Computed values

Calculations on Cu₃S₅Se (P2₁/c, no. 14) with r2SCAN+rVV10 yield a density of 4.82 g/cm³, an energy above the convex hull of competing phases of 14 meV atom⁻¹, an atomisation energy per atom of 3.58 eV per atom and a total density of states (TDOS) at E_F of 0.50 per eV per atom.
With r2SCAN+rVV10, we obtain for BeMn₂Ni (Pmma, no. 51) (no spin) a density of 7.66 g/cm³, an atomisation energy per atom of 3.83 eV per atom and a total density of states (TDOS) at E_F of 0.925 per eV per atom.
With r2SCAN+rVV10, we obtain for Be2GaO4H (P-3m1) (no spin) a density of 4.18 g/cm³ and an atomisation energy per atom of 5.41 eV per atom.
Calculations on BiHf₂O₆Tl (Pmc2₁, no. 26) with r2SCAN yield a density of 10.05 g/cm³ and an atomisation energy per atom of 6.09 eV per atom.